[r2SCAN+rVV10] cubic CdF2(111) covered by hexagonal Na3P(10-10): W_sep = 0.95 J/m2, shortest nearest-neighbour distance across the interface = 2.16 Å, dipole potential step across the interface = -1.18 eV
[r2SCAN+rVV10] rhombohedral Ga7Te10(01-12) covered by rock-salt TbN(100): W_sep = 0.95 J/m2, shortest nearest-neighbour distance across the interface = 1.89 Å, dipole potential step across the interface = -2.13 eV
[r2SCAN+rVV10] orthorhombic Si2N2O(110) covered by bcc Nb(110) (remark: this method failed a lab check: work of separation): W_sep = 2.68 J/m2
[r2SCAN+rVV10] cubic GaAs(110) covered by trigonal Si3N4(10-10): W_sep = 1.28 J/m2, shortest nearest-neighbour distance across the interface = 1.98 Å, dipole potential step across the interface = -0.18 eV
[r2SCAN+rVV10] cubic Lu2Ti2O7(110) covered by cubic ZrO2(110): W_sep = 2.05 J/m2, shortest nearest-neighbour distance across the interface = 1.92 Å, dipole potential step across the interface = -0.31 eV
[r2SCAN+rVV10] orthorhombic BaZnF4(010) covered by cubic GeTe(110): W_sep = 0.37 J/m2, shortest nearest-neighbour distance across the interface = 3.20 Å, dipole potential step across the interface = 0.10 eV
[r2SCAN+rVV10] tetragonal InGaP2(001) [zincblende (100)] covered by orthorhombic Sr2Si(001): W_sep = 1.38 J/m2, shortest nearest-neighbour distance across the interface = 2.39 Å, dipole potential step across the interface = -2.19 eV
[r2SCAN+rVV10] tetragonal Zn3P2(100) covered by hexagonal Ti2GaC(0001) (remark: this method failed a lab check: work of separation): W_sep = 3.61 J/m2
[r2SCAN+rVV10] baddeleyite-type ZrO2(001) covered by Fe(110) (remark: this method failed a lab check: a work of adhesion's change between two substrates): W_sep = 1.86 J/m2, adhesion work (no more than twice the surface energy of the metal) = 1.86 J/m2, contact angle θ = 110 degrees [lab value: Fe on ZrO2: work of adhesion = 1.37 J/m² (liquid metal, in Ar + H2, sessile drop contact angle)]
[r2SCAN+rVV10] R-3m GeSb2Te4(0001) on Fm-3m Xe(111): W_sep = 0.17 J/m2, shortest nearest-neighbour distance across the interface = 4.39 Å, dipole potential step across the interface = 0.12 eV
[r2SCAN+rVV10] P-AuBr(001) covered by cubic TaC(100) (remark: this method failed a lab check: work of separation): W_sep = 0.39 J/m2
[r2SCAN+rVV10] WC-terminated W2C(110) covered by NiAl(110): W_sep = 3.51 J/m2, adhesion work (no more than twice the surface energy of the metal) = 3.51 J/m2, contact angle θ = 41 degrees, interface spacing = 1.48 Å
[r2SCAN+rVV10] P6/mmm TaB2(0001) on Cmce BaSiN2(010) (remark: this method failed a lab check: work of separation): W_sep = 1.15 J/m2
[r2SCAN+rVV10] bilayer LiInI4O12: work of separation W_sep = 0.608 J/m2, tangential stiffness = 42.0 GPa/nm, van der Waals gap (nucleus to nucleus) = 1.264 Å
[r2SCAN+rVV10] rhombohedral InF3(01-12) covered by monoclinic TiO(001) (remark: this method failed a lab check: work of separation): W_sep = 3.12 J/m2
[r2SCAN+rVV10] bilayer MgB2Se6 (remark: this method failed a lab check: work of separation): work of separation W_sep = 0.261 J/m2
[r2SCAN+rVV10] orthorhombic LaYO3(100) covered by tetragonal LaCuOSe(102): W_sep = 1.11 J/m2, shortest nearest-neighbour distance across the interface = 2.26 Å, dipole potential step across the interface = 0.53 eV
[r2SCAN+rVV10] orthorhombic LaCrO3(100) covered by cubic ZrIr3(110) (remark: this method failed a lab check: work of separation): W_sep = 2.34 J/m2
[r2SCAN+rVV10] tetragonal AlInP2(112) [zincblende (110)] covered by α-Ti3SiC2(0001) (remark: this method failed a lab check: work of separation): W_sep = 3.03 J/m2
[r2SCAN+rVV10] TiAl-terminated Ti3AlN(001) covered by Nb(110): W_sep = 3.41 J/m2, adhesion work (no more than twice the surface energy of the metal) = 3.41 J/m2, contact angle θ = 68 degrees, interface spacing = 2.35 Å
[r2SCAN+rVV10] I-42m Cu2CdSiTe4(001) on P212121 As2O5(100): W_sep = 1.16 J/m2, shortest nearest-neighbour distance across the interface = 1.91 Å, dipole potential step across the interface = -2.29 eV
[r2SCAN+rVV10] Ti-terminated Ti2AlN(0001) covered by Sn(100): W_sep = 3.44 J/m2, adhesion work (no more than twice the surface energy of the metal) = 1.19 J/m2, contact angle θ = 0 degrees, interface spacing = 2.28 Å
[r2SCAN+rVV10] cubic CrN(100) covered by trigonal Te(10-10): W_sep = 0.69 J/m2, shortest nearest-neighbour distance across the interface = 2.61 Å, dipole potential step across the interface = 0.25 eV
[r2SCAN+rVV10] P-4m2 InGaP2(112) [zincblende (110)] on P63mc GaN(11-20): W_sep = 1.31 J/m2, shortest nearest-neighbour distance across the interface = 1.78 Å, dipole potential step across the interface = 0.21 eV
[r2SCAN+rVV10] AgMg(110) on Sc-ended ScB2(0001) (aluminium diboride structure): W_sep = 2.34 J/m2, adhesion work (no more than twice the surface energy of the metal) = 2.18 J/m2, contact angle θ = 0 degrees, interface spacing = 2.62 Å
[r2SCAN+rVV10] P-62m Pd2Si(11-21) on P-3m1 Ag2F(01-11): W_sep = 1.80 J/m2, shortest nearest-neighbour distance across the interface = 1.71 Å, contact potential = 0.33 eV
[r2SCAN+rVV10] Ta2Si(101) covered by Bi(0001): W_sep = 1.26 J/m2, adhesion work (no more than twice the surface energy of the metal) = 0.62 J/m2, contact angle θ = 0 degrees, interface spacing = 2.44 Å
[r2SCAN+rVV10] P6/mmm YSi2(11-20) on P-3m1 Mg3Sb2(10-11) (remark: this method failed a lab check: work of separation): W_sep = 0.76 J/m2
[r2SCAN+rVV10] C2/c Ta2O5(100) on 4H SiC(11-20): W_sep = 2.23 J/m2, shortest nearest-neighbour distance across the interface = 1.71 Å, dipole potential step across the interface = 0.13 eV
[r2SCAN+rVV10] Sn(100) on Al-ended V2AlC(0001) (211 MAX structure): W_sep = 1.73 J/m2, adhesion work (no more than twice the surface energy of the metal) = 1.19 J/m2, contact angle θ = 0 degrees, interface spacing = 2.56 Å
[r2SCAN+rVV10] rhombohedral BaSnF6(11-20) covered by SiC(110) [F-43m]: W_sep = 1.78 J/m2, shortest nearest-neighbour distance across the interface = 1.63 Å, dipole potential step across the interface = 1.00 eV
[r2SCAN+rVV10] cubic MgAl2O4(111) covered by monoclinic Nb2O5(100): W_sep = 3.01 J/m2, shortest nearest-neighbour distance across the interface = 1.86 Å, dipole potential step across the interface = 2.99 eV